First-principles data

Compound; Space group; System; Functional; Result
CrRhNi2; F222, #22; -; PBEsol+DMFT; "largest paramagnetic-state d-shell local moment at long times 1.697 Bohr magnetons; instantaneous d-shell moment (maximum over sites) 2.671 Bohr magnetons"
TaNi4P2; P42/mnm; (001) surface, 7.0 Å film; PBEsol+DMFT; "largest paramagnetic-state d-shell local moment at long times 0.118 Bohr magnetons; instantaneous d-shell moment (maximum over sites) 0.995 Bohr magnetons; effective mass enhancement 1.389"